{"compound": "Si", "space_group": "Fd-3m", "system": "interstitial N at the perfect 60° dislocation, Burgers vector 1/2⟨110⟩, line along ⟨110⟩, glide plane (111), core structure: glide set, with a 5/7 ring and its core atoms paired along the line, one defect per 15.4 Å of line", "method": "r2SCAN meta-GGA", "shortest interatomic distance to N at the core in charge state 0 [Å]": 1.77, "q_Löwdin(N) at the dislocation core, defect charge q = 0 [e]": -0.92, "distance of the lowest-energy site from the dislocation core centre, charge state 0 [Å]": 2.9, "excess Voronoi cell volume in the defect-free core at its preferred segregation site (charge state 0) [%]": 2.2}